First-principles data

Calculations on a C–Sc defect pair (C(O)–Sc(Hf)) in HfO₂ (Pca2₁) (charge +2, at a 3-fold site of O, C1 symmetry, local vibrational mode: the highest of 2) with DFT (r2SCAN) (remark: its lab check passed, but had no case like this) yield an isotope shift of the harmonic wavenumber (¹³C in place of ¹²C at the defect's C) of -28.3 cm-1.
With DFT (r2SCAN), we obtain for B on Ga's site next to interstitial N in wurtzite GaN (P63mc) (charge 0, Cs symmetry, local vibrational mode: the highest of 10, an asymmetric N-N-B stretch) an isotope shift of the harmonic wavenumber (¹⁵N in place of ¹⁴N at the defect's N) of -26.3 cm-1, an isotope shift of the harmonic wavenumber (¹⁰B in place of ¹¹B at the defect's B) of 6.7 cm-1 and an isotope shift of the harmonic wavenumber (¹⁵N in place of ¹⁴N at an N 1.36 Å from the defect's N) of -12.3 cm-1.
With DFT (r2SCAN), we obtain for a N–vacancy defect pair (N(O)–V(La)) in hexagonal La₂O₃ (charge +1, at a 4-fold site of O, C1 symmetry, local vibrational mode: the 3rd highest of 3) (remark: its lab check passed, but had no case like this) an isotope shift of the harmonic wavenumber (¹⁵N in place of ¹⁴N at the defect's N) of -3.0 cm-1.
With DFT (r2SCAN), we obtain for Ca on Y's site next to interstitial H in cubic Y2O3 (Ia-3) (charge 0, C1 symmetry, local vibrational mode: the 3rd highest of 3, a bend or wag of H across its bond to O) an isotope shift of the harmonic wavenumber (¹⁸O in place of ¹⁶O at an O 0.98 Å from the defect's H) of -1.4 cm-1.
With DFT (r2SCAN), we obtain for a vacancy–H defect pair (V(As)–Hᵢ) in zinc blende GaAs (charge +2, C3v symmetry, local vibrational mode: the highest of 2, mainly a stretch of Ga-H) an isotope shift of the harmonic wavenumber (D in place of the defect's H) of -472.9 cm-1 and a harmonic H/D wavenumber ratio (D in place of the defect's H) of 1.405.
Calculations on a C–Mo defect pair (C(S)–Mo(W)) in 2H-WS₂ (2H polytype, at the measured lattice, charge 0, Cs symmetry, local vibrational mode: the 3rd highest of 5, mainly a stretch of Mo-C) with DFT (r2SCAN) yield an isotope shift of the harmonic wavenumber (¹³C in place of ¹²C at the defect's C) of -22.7 cm-1.
Calculations on an Y–H defect pair (Y(Ge)–Hᵢ) in α-quartz GeO₂ (charge 0, C1 symmetry, local vibrational mode: the highest of 4, mainly a stretch of O-H) with DFT (r2SCAN) yield an isotope shift of the harmonic wavenumber (D in place of the defect's H) of -933.8 cm-1, a harmonic H/D wavenumber ratio (D in place of the defect's H) of 1.373 and an isotope shift of the harmonic wavenumber (¹⁸O in place of ¹⁶O at an O 0.98 Å from the defect's H) of -11.4 cm-1.